B2 Nb2 O7 S1 (Cm), ε_biax = -1% in the (010) plane; PBE; calculated electronic band gap: 1.15 eV
Ge1 Mg2 O6 Ti1 (R3), uniaxial strain ε = +1.6% along [0001]; PBEsol; mean atomic volume: 10.1 Å3/atom
Sr2ZrTiO6 (I4/m); PBE+U; mean atomic volume: 13.2 Å3/atom
Ga1 In1 N1 Sb1 (P3m1), pressure: 1.5 GPa; PET-MAD-S 1.6 (machine-learned potential); mean atomic volume: 21.2 Å3/atom
O8 V3 W1 (Cmmm); r2SCAN; D(E) averaged from about 0.4 eV below to about 0.4 eV above EF: 0.344 states/eV per atom; spin polarization near EF: 98.54 %; maximum atom-resolved spin moment: 1.689 Bohr magnetons
Al2 As1 P1 (R3m); PBEsol; mean atomic volume: 21.7 Å3/atom
La1 Nb1 O4 (P-4m2); PBE; hole eff. mass (directional harmonic avg.): 6.549 m_e
O6 Pb2 Sn1 Ti1 (I4mm), pressure: 6 GPa; r2SCAN+rVV10; hole eff. mass (directional harmonic avg.): 0.582 m_e
As1 In3 P1 Sb1 (P3m1); LDA (remark: doubtful); elastic stiffness c44: 23.28 GPa; Poisson's ratio νH in the Hill approximation: 0.311; HV (empirical estimate): 3.709 GPa; longitudinal sound velocity vl (polycrystalline): 4.023 km/s; polycrystalline shear wave velocity: 2.108 km/s; Debye temperature (elastic): 229.4 K
WS3 (P-421m), at 1.5 GPa; rev-vdW-DF2; relative volume change: -11.38 %
B3 C1 Ni16 Y4 (P-6m2); PBE; magnetic moment per atom: 0.00 μB per atom
As1 In2 P1 (I-42d), ε_biax = +1.6% in the (100) plane; TASK; calculated electronic band gap: 1.05 eV
Mg1 O4 Zn3 (P3m1), ε_biax = +0.5% in the (11-20) plane; PBEsol; conduction-band effective mass: 0.19 m_e
Hf1 O4 Zr1 (Cmmm), ε_biax = +0.5% in the (001) plane; HSE06; calculated electronic band gap: 5.18 eV
Ba2 O6 Sn1 Ti1 (P4/mmm), ε_biax = -2.25% in the (001) plane; rigid-ion Morse (force field); E_strained − E_unstrained: 11.96 meV atom⁻¹; mean in-plane stress σ∥ (positive = tensile): -6.622 GPa
Cd1 Hg1 Se1 Te1 (P3m1), uniaxial ε_[0001] = -1.5%, ε⊥ = 0; PBE+D3(BJ) (remark: without LO-TO splitting); top zone-centre optical mode: 176 cm-1
thortveitite-type Mg2As2O7 (C2/m), +1.5% biaxial strain in the (010) plane; PET-OMat-S (machine-learned potential); E_strained − E_unstrained: 2.896 meV atom⁻¹; mean in-plane stress σ∥ (positive = tensile): 2.476 GPa
MnFe5Ni6 (P4/mmm), -1% biaxial strain in the (001) plane; PBEsol; magnetic moment per atom: 1.43 μB per atom
Ge7 Si1 (C2/m); PBE; calculated smallest direct gap: 0.225 eV
B2 TiRh (Pm-3m); PBE; formation enthalpy: -0.72 eV atom⁻¹ [experiment: TiRh (phase not stated): formation enthalpy = -0.741 eV/atom (calorimetry at 1400 K, high-temperature mixing calorimetry)]
Hf2 N4 Si1 (I-42d); WC; calculated electronic band gap: 1.42 eV
Hf1 O8 Zr3 (Amm2); r2SCAN; calculated electronic band gap: 4.67 eV
W3MoS2Se6 (P3m1), -0.8% biaxial strain in the (0001) plane; GFN1-xTB (tight binding) (remark: doubtful); conduction-band effective mass: 1.04 m_e
Br1 Cl1 N2 Th2 (P2_1/m); LDA; calculated electronic band gap: 2.44 eV